{"formula": "YPdPt2", "sg": "P4/mmm, #123", "xc": "r2SCAN", "volume [Å³/atom]": 17.2}
{"formula": "CaAu4Zn6", "sg": "P-6m2, #187", "xc": "r2SCAN", "volume [Å³/atom]": 17.8}
{"formula": "Ni3Pt3Sn2", "sg": "Pmmm, #47", "xc": "r2SCAN", "volume [Å³/atom]": 14.6}
{"formula": "YMgAl4", "sg": "P-3m1, #164", "xc": "r2SCAN", "volume [Å³/atom]": 19.2}